Q: What does MACE-MPA-0 (machine-learned potential) give for Mg substituting for Na (site 1 of 2) in Na2AgPbCl6 (space group R3) (1 in 8)?
A: The substitutional energy is -2.0 eV.

Q: What does vdW-DF2 give for the Cu_{Mn} defect in MnIn2S2Se2 (space group Cm) (1 in every 4 substituted) (remark: doubtful: it includes the strain energy of another functional's geometry)?
A: The substitutional energy is 1.1 eV.

Task: estimate the r2SCAN+D3(BJ) result for FeNb2S6 (space group Cm).
Answer: shear modulus (VRH average) 28.59 GPa, E_Hill 72.50 GPa and VRH Poisson's ratio 0.268

Task: estimate the DFT-LDA result for the V_{N}^× defect (site 2 of 7) in Y2Sc4InN7 (space group Imm2) (28-atom cell, μi = μi(pure element)) (remark: doubtful: it includes the strain energy of another functional's geometry).
Answer: E_f 2.7 eV

Task: estimate the DFT (PBEsol) result for the (100) surface of Zr4NiGe (space group I422) (13.0 Å film).
Answer: near-Fermi-level density of states (DOS, window half-width ≈ 0.2 eV) 1.221 states/eV per atom

Q: What does rev-vdW-DF2 give for the Sn_{Ga} defect in AuGa2 (space group I4/mmm) (-1% biaxial strain in the (001) plane, 1/16 doping)?
A: The near-Fermi-level density of states (DOS, window half-width ≈ 0.4 eV) is 0.292 states/eV per atom.

Q: What does HSE06 hybrid DFT give for Ta5TiIn2 (space group I4/mmm)?
A: The computed VBM–CBM gap is 0.0 eV.

Q: What does DFT (PBEsol) give for the F_{S} defect (next to 2 Hf and 1 Zr) in a sheet of HfZrS2Se2 (1 in every 12 substituted) (remark: doubtful)?
A: The work function is 5.1 eV.